a neutral Lu atom interacting with a neutral Pb atom in vacuum (lowest electronic state found, classical scattering by the repulsive part of the potential, by centre-of-mass energy) was studied in scalar-relativistic r²SCAN (remark: not checked against measurements), where its momentum-transport cross section for collisions at 100 eV equals 5.90 Å², its momentum-transport cross section for collisions at 300 eV equals 3.82 Å², its momentum-transport cross section for collisions at 1000 eV equals 2.24 Å² and its momentum-transport cross section for collisions at 3000 eV equals 1.31 Å².